Calculated properties

formula  case  functional  remark  excess energy per surface area (mean of both faces, relative to the crystal and free H2O at 0 K) [J/m²]  energy relative to the bulk monoclinic (P21/c) phase and free H2O at 0 K [meV per cation]  energy change from the bare film (per pair of charges put on the faces, taking up H2O, negative if favorable) [eV]
a free-standing (111) film of 5 cation layers cut from polar orthorhombic (Pca21) ZrO2  polar axis c, 1×2 cell, with 1 × (OH⁻ added on the positive face and H⁺ added on the negative face) per 92 Å² cell  PBEsol on r2SCAN+rVV10 geometries  not checked against measurements; includes the effect of the field from its faces' net charge  1.092  364.3  -2.270